DFT results

Au2Pd10SeS [No. 139], uniaxial [001] strain of +2%, laterally clamped; DFT-PBEsol; DOS near EF (about ±0.4 eV): 0.657 states/eV per atom; σ_uniaxial (tensile > 0): 4.358 GPa
PtRu5CoTa5 [No. 44], [010]–[001] shear strain: +4.5%; DFT-PBEsol; DOS near EF (about ±0.4 eV): 0.767 states/eV per atom; energy relative to the unstrained structure: 9.886 meV atom⁻¹; σ_shear: 4.833 GPa
Ni6TeSe7 [No. 8], at the lattice parameters of Pd6TeSe7; r²SCAN+rVV10; DOS near EF (about ±0.4 eV): 0.571 states/eV per atom
Ti9Hg3CN2 [P-3m1], on the lattice of Ti9Zn3CN2; DFT-HSE06; DOS near EF (about ±0.4 eV): 0.553 states/eV per atom
Lu9Al3O2 [P-3m1], on the lattice of Sc9Al3O2; DFT-PBEsol; DOS near EF (about ±0.4 eV): 0.617 states/eV per atom
SnMo3Se2Te6 [P3m1]; vdW-DF-cx; DOS near EF (about ±0.4 eV): 0.227 states/eV per atom
Ni7PtSn8 [P-3m1]; revTPSS; DOS near EF (about ±0.4 eV): 0.460 states/eV per atom
CdZnPd2La2 [No. 164]; mBEEF; DOS near EF (about ±0.4 eV): 0.704 states/eV per atom
Sn3WSe8 [No. 156]; MS1 (remark: doubtful: the average over energy may be far from the value at the Fermi level itself, and can even change the other way); DOS near EF (about ±0.4 eV): 0.198 states/eV per atom
BiPd4Hf4Sb3 [No. 42]; rVV10; DOS near EF (about ±0.4 eV): 0.687 states/eV per atom
Hf3WS4Se4 [No. 160]; EV93; DOS near EF (about ±0.4 eV): 0.381 states/eV per atom
In4Cu9 [No. 215], at p = 7.5 GPa; DFT-PBEsol; DOS near EF (about ±0.4 eV): 0.181 states/eV per atom